Simulation summary

formula, system, functional, remark, stable charge state with the Fermi level at the VBM of monolayer MoS2 [e], lowest-energy charge state when the Fermi level is at the conduction band edge of the MoS2 monolayer [e]
molybdenum vacancy close to the a-SiO2/ML-MoS2 interface, "3.1 Å from interface 2 on the monolayer MoS2 side, 6-fold S-coordinated site", TASK, one site in one model; shallow levels aren't counted; includes a wider rearrangement of the stack; the carrier is trapped on other atoms nearby, 0.00, -2